Q: What does r²SCAN give for L21 Co2CrAl?
A: The cell volume per atom is 11.4 Å^3/atom.

Task: estimate the GGA-PBEsol result for Ti4N5 (space group I4/m).
Answer: cell volume per atom 10.0 Å^3/atom

Q: What does r²SCAN give for CuPdF4 (space group P21/c)?
A: The cell volume per atom is 13.1 Å^3/atom.

Q: What does r²SCAN give for Ca2Pd5Cu5 (space group Pmmm)?
A: The cell volume per atom is 16.2 Å^3/atom.